Simulation summary

Formula & Symmetry & Case & Functional & Remark & Result \\
\hline
RuCo3Ge3Si & R3 & neutral Ge vacancy, 32-atom cell & r²SCAN & - & D(E) averaged from about 0.4 eV below to about 0.4 eV above E$_F$ 0.315 states/eV per atom; spin polarization P close to the Fermi level -9.99 %; total spin magnetic moment of the cell 9.952 μB; largest single-site spin moment (m$_{max}$) 1.346 μB \\
TiMo$_2$NbS$_8$ & Imm2, #44 & neutral interstitial oxygen atom, 24 atoms/cell & r²SCAN & - & D(E) averaged from about 0.4 eV below to about 0.4 eV above E$_F$ 0.161 states/eV per atom; spin polarization P close to the Fermi level -6.68 %; total spin magnetic moment of the cell 1.905 μB; largest single-site spin moment (m$_{max}$) 0.407 μB \\
TiMnCu$_4$Ga$_2$ & P4/mmm, #123 & tantalum on the titanium site, site fraction 1/4 & PBEsol & - & D(E) averaged from about 0.4 eV below to about 0.4 eV above E$_F$ 0.381 states/eV per atom; spin polarization P close to the Fermi level 6.26 %; total spin magnetic moment of the cell 15.41 μB; largest single-site spin moment (m$_{max}$) 3.526 μB \\
Ti$_7$Ni$_6$ & R-3m, #166 & - & PBEsol & - & D(E) averaged from about 0.4 eV below to about 0.4 eV above E$_F$ 1.204 states/eV per atom; VRH shear modulus G 76.59 GPa; VRH-averaged elastic modulus E 199.7 GPa; elastic modulus C$_{11}$ 310.0 GPa; elastic modulus C$_{12}$ 96.70 GPa; elastic modulus C$_{13}$ 116.7 GPa \\
L10 VIr & - & palladium on the vanadium site, site fraction 1/16 & r²SCAN & doubtful: the cells may be in different spin or electronic states, so their differences needn't come from the stated change & D(E) averaged from about 0.4 eV below to about 0.4 eV above E$_F$ 0.940 states/eV per atom \\
BaMgCu & P4/nmm & - & HLE17 & - & D(E) averaged from about 0.4 eV below to about 0.4 eV above E$_F$ 0.772 states/eV per atom \\
Ca2IrSi & R3m & neutral Si vacancy, 28-atom cell & PBEsol & - & D(E) averaged from about 0.4 eV below to about 0.4 eV above E$_F$ 0.689 states/eV per atom \\
Nb$_4$WCr$_3$N$_4$ & P4mm, #99 & neutral vacancy on the chromium sublattice (site 3 of 3), 48 atoms/cell & HSEsol & - & D(E) averaged from about 0.4 eV below to about 0.4 eV above E$_F$ 0.271 states/eV per atom \\
Sc$_2$ZrIr$_9$ & P4/mmm, #123 & neutral vacancy on the iridium sublattice (site 3 of 4), 24 atoms/cell & BEEF-vdW & - & D(E) averaged from about 0.4 eV below to about 0.4 eV above E$_F$ 0.888 states/eV per atom \\
PdAu7 & Fm-3m & Ag substituting for Au (next to 12 Au), 14.3% Ag & PBEsol & - & D(E) averaged from about 0.4 eV below to about 0.4 eV above E$_F$ 0.314 states/eV per atom \\
Ca$_3$Mg$_8$La & R3m, #160 & - & r²SCAN & - & D(E) averaged from about 0.4 eV below to about 0.4 eV above E$_F$ 0.674 states/eV per atom \\
La$_4$InCl$_5$ & C2/m, #12 & neutral vacancy on the lanthanum sublattice (next to 4 Cl and 2 In), 30 atoms/cell & HSE06 & - & D(E) averaged from about 0.4 eV below to about 0.4 eV above E$_F$ 0.305 states/eV per atom \\
V4Pt5Pd & P4/mmm & - & PBEsol & - & D(E) averaged from about 0.4 eV below to about 0.4 eV above E$_F$ 0.808 states/eV per atom \\
D03-ordered triiron aluminide & - & zirconium on the aluminum site, site fraction 1/8 & PBEsol & - & D(E) averaged from about 0.4 eV below to about 0.4 eV above E$_F$ 1.012 states/eV per atom; spin polarization P close to the Fermi level -19.78 %; total spin magnetic moment of the cell 45.34 μB; largest single-site spin moment (m$_{max}$) 2.349 μB \\
Ru$_2$PtCoAl$_4$ & P4/mmm, #123 & iron on the ruthenium site (site 1 of 2), site fraction 1/8 & r²SCAN & - & D(E) averaged from about 0.4 eV below to about 0.4 eV above E$_F$ 0.306 states/eV per atom; spin polarization P close to the Fermi level -14.34 %; total spin magnetic moment of the cell 4.355 μB; largest single-site spin moment (m$_{max}$) 1.625 μB \\
Hf$_2$Ni$_3$CuAl$_2$ & P3m1, #156 & - & HSE06 & - & D(E) averaged from about 0.4 eV below to about 0.4 eV above E$_F$ 0.336 states/eV per atom \\
Hf$_2$ZrTiSe$_8$ & P1, #1 & neutral vacancy on the selenium sublattice (site 8 of 8), 24 atoms/cell & rVV10 & doubtful: it relaxed to a cell whose proportions differ from the given one's by over 8% & D(E) averaged from about 0.4 eV below to about 0.4 eV above E$_F$ 0.526 states/eV per atom \\
CoNi$_3$Al$_4$ & P4/mmm, #123 & gold on the cobalt site, site fraction 1/8 & mBEEF & - & D(E) averaged from about 0.4 eV below to about 0.4 eV above E$_F$ 0.371 states/eV per atom; spin polarization P close to the Fermi level -3.26 %; total spin magnetic moment of the cell 9.101 μB; largest single-site spin moment (m$_{max}$) 1.247 μB \\
Ti$_2$Pt$_2$SSe$_7$ & P3m1, #156 & neutral vacancy on the platinum sublattice (site 2 of 2), 36 atoms/cell & rVV10 & doubtful: the average over energy may be far from the value at the Fermi level itself, and can even change the other way & D(E) averaged from about 0.4 eV below to about 0.4 eV above E$_F$ 0.485 states/eV per atom \\
Ba$_2$PdAu$_3$Ga$_4$ & P-4m2, #115 & neutral palladium on the gallium site (site 1 of 3), 30 atoms/cell & r²SCAN & - & D(E) averaged from about 0.4 eV below to about 0.4 eV above E$_F$ 0.485 states/eV per atom \\
TaRhCoZn & F-43m, #216 & - & BEEF-vdW & - & D(E) averaged from about 0.4 eV below to about 0.4 eV above E$_F$ 0.618 states/eV per atom; spin polarization P close to the Fermi level 30.09 %; largest single-site spin moment (m$_{max}$) 0.789 μB \\
TiPt$_5$P & P4/mmm, #123 & neutral vacancy on the titanium sublattice, 28 atoms/cell & PBEsol & doubtful & D(E) averaged from about 0.4 eV below to about 0.4 eV above E$_F$ 0.327 states/eV per atom \\
W2MoAl8 & C2/m & - & LDA & doubtful: the average over energy may be far from the value at the Fermi level itself, and can even change the other way & D(E) averaged from about 0.4 eV below to about 0.4 eV above E$_F$ 0.226 states/eV per atom \\
Ga$_5$N$_4$As & R3m, #160 & - & LDA & - & D(E) averaged from about 0.4 eV below to about 0.4 eV above E$_F$ 0.109 states/eV per atom \\
Ta$_2$NbWSe$_8$ & Pmm2, #25 & - & LDA & - & D(E) averaged from about 0.4 eV below to about 0.4 eV above E$_F$ 0.595 states/eV per atom \\
La$_4$Pt$_3$Au & Pmm2, #25 & neutral gold self-interstitial, 32 atoms/cell & WC & - & D(E) averaged from about 0.4 eV below to about 0.4 eV above E$_F$ 0.715 states/eV per atom \\
NiCuSn2 & Pmma & Li substituting for Ni, 1 in 8 & PBEsol & - & D(E) averaged from about 0.4 eV below to about 0.4 eV above E$_F$ 0.467 states/eV per atom \\
SrSb$_2$ & P2$_1$/m, #11 & lanthanum on the strontium site, site fraction 1/8 & PBEsol & - & D(E) averaged from about 0.4 eV below to about 0.4 eV above E$_F$ 0.344 states/eV per atom \\
V$_5$Cu & C2/m, #12 & iron on the copper site, site fraction 1/4 & r2SCAN+SOC & - & D(E) averaged from about 0.4 eV below to about 0.4 eV above E$_F$ 1.138 states/eV per atom \\
tantalum digermanide & P3$_2$12, #153 & silicon on the germanium site, site fraction 1/18 & PBEsol & - & D(E) averaged from about 0.4 eV below to about 0.4 eV above E$_F$ 0.322 states/eV per atom \\
HfMoN & P4/nmm, #129 & - & HISS & - & D(E) averaged from about 0.4 eV below to about 0.4 eV above E$_F$ 0.276 states/eV per atom \\
CaPtN & P4$_2$/mmc, #131 & neutral vacancy on the nitrogen sublattice, 24 atoms/cell & HSE06 & - & D(E) averaged from about 0.4 eV below to about 0.4 eV above E$_F$ 0.200 states/eV per atom \\